{"compound": "F-terminated Si(111) with one F per top-layer Si atom", "system": "etch step (*Si)3Si• + CF4(g) → (*Si)3SiF + CF3(g) (the dangling bond taking F from CF4), 1.15 nm² cell", "method": "r²SCAN+rVV10", "length of the newly formed Si-F bond in the product [Å]": 1.60}
{"compound": "hydroxylated α-cristobalite SiO2(101) with 4.9 single silanols per nm²", "system": "etch step (*CH2)2(*O)SiF + HF(g) + H2O(g) → (*CH2)(*O)SiF2 + *CH3 + H2O(g) (HF breaking the Si-C back bond, with H2O as the proton's relay; CH2 in place of two of the site's O neighbours), 1.63 nm² cell", "method": "r²SCAN+rVV10", "length of the newly formed Si-F bond in the product [Å]": 1.58, "length of the newly formed C-H bond in the product [Å]": 1.09}
{"compound": "β-Si3N4(0001) with 6.0 F and 6.0 NH per nm²", "system": "etch step (*N)2(*NH)SiF + CHF3(g) → (*N)2SiF2···*NH(CHF2) (CHF3 adding across the Si-N back bond (to *NH)), 1.50 nm² cell", "method": "r²SCAN+rVV10", "length of the newly formed Si–F bond in the product [Å]": 1.66, "length of the newly formed N–C bond in the product [Å]": 1.49}